DFT results

- Rb2K2PCl (R-3m): PET-OMat-S (machine-learned potential) second-order elastic constant C44 5.19 GPa
- In2S3 (indium sulfide) (R-3c), +2% equibiaxial strain in (10-10): PBE0@PBE (remark: doubtful: the step to a band edge, which was taken from another method's bands, may not hold here) calculated bandgap 1.48 eV [measured: unstrained In2S3 (I41/amd): band gap 2.1 eV]
- TlCuNiO2 (Pnma): PBE+U E_form -0.59 eV atom⁻¹
- KMgBi (P4/nmm), +2.25% shear deformation between [100] and [001]: r2SCAN lowest zone-centre optic mode frequency (negative when imaginary) 57.57 cm-1
- Pb2SnSeTe2 (P-3m1): PBE bulk elastic modulus 42 GPa
- SnTe (tin telluride) (Fm-3m), at the lattice parameters of GeTe: PBEsol mean nearest-neighbor separation 2.953 Å, average Sn-site bond length (6 nearest neighbors) 2.953 Å
- SnSiC2 (P3m1): PBE calculated bandgap 1.65 eV
- C (Fd-3m): PBEsol unit-cell parameter a 3.557 Å, density 3.546 g/cm^3, mean nearest-neighbor separation 1.540 Å [measured: a = 3.57 Å (diamond, natural diamond), density 3.52 g/cm³ (diamond, CVD)]
- Hf4SO7 (P1), -1% uniaxial deformation along [010]: LDA (remark: doubtful) harmonic mean of the directional hole effective masses 1.721 m_e
- LaCuOSe (P4/nmm), +3% biaxial strain in the (001) plane, other dimensions held: PBEsol static dielectric constant 27.0
- CsRbSr2Cl6 (Amm2), +1% biaxial strain in the (001) plane: r2SCAN maximum first-shell bond length around strontium 2.928 Å, ε⊥ (normal to the (001) plane) -1.635 %
- PdIn (Pm-3m): PBEsol average volume per atom 17.1 A^3/atom
- Zr2TaNb2N5 (Imm2), +1% uniaxial deformation along [100]: PBE calculated bandgap 0.00 eV
- TaNbN2 (Pmm2), P = 1.5 GPa: PBE electronic DOS in a window of about ±0.2 eV centered on the Fermi energy 0.057 states/eV per atom
- Sr2CdWO6 (Imm2): PBEsol (remark: doubtful) harmonic mean of the directional hole effective masses 0.702 m_e
- ScInGaAlO6 (R3), -3% equibiaxial strain in (0001): PBE average volume per atom 10.4 A^3/atom